Simulation summary

HSE06 at r2SCAN's lattice gives the (Si_Y–F_O) defect complex in cubic Y2O3 (charge -1, C1 symmetry) an interatomic distance d_Si–O from the defect Si, averaged over 2 adjacent O atoms of 1.708 angstrom and an interatomic distance d_F–Y from the defect F, averaged over 2 adjacent Y atoms of 2.204 angstrom.